DFT results

Formula, Space group, System, Functional, Calculated E_g^dir [eV]
rhombohedral Pb3SiO8, "R-3, no. 148", -, DFT-HSE06, 0.651
YPdAs, F-43m, on the lattice of YPdSb, DFT-HSE06, 0.214
monoclinic CdGa2Se2Te2, "C2, no. 5", -, DFT-r2SCAN, 1.541
LaZrTaO6, P-31c, on the lattice of LaTiTaO6, evGW@r2SCAN, 7.170
trigonal LuCuSSe, "P3m1, no. 156", -, HSE03, 2.573
NaZnAsO4, I-4, +2% uniaxial strain along [100], DFT-PBEsol, 3.201
triclinic CuAgGa2S2Se2, "P1, no. 1", on the lattice of CuAgIn2S2Se2, HLE17, 0.845
Li2TaNbO6, Amm2, -0.5% biaxial strain in the (001) plane, revPBE0+SOC, 5.889